Calculations on a Si interstitial defect (Si$_{i}$) in As$_{2}$Se$_{3}$ [C2/m, #12] with DD-RSH-CAM yield a d$_{min}$(Si–Se), q = +4 of 2.27 Å, a d$_{min}$(Si–Se), q = +2 of 2.22 Å and a d$_{min}$(Si–Se), q = 0 of 2.25 Å.
With r2SCAN meta-GGA, we obtain for a Si-for-Se substitution (Si$_{Se}$) in ZnSe a d$_{min}$(Si–Se), q = +4 of 2.45 Å, a displacement of Si from the lattice site in charge state +4 of 2.07 Å, a d$_{min}$(Si–Zn), q = +2 of 2.34 Å, a displacement of Si from the lattice site in charge state +2 of 1.11 Å, a d$_{min}$(Si–Zn), q = -1 of 2.30 Å and a displacement of Si from the lattice site in charge state -1 of 0.06 Å.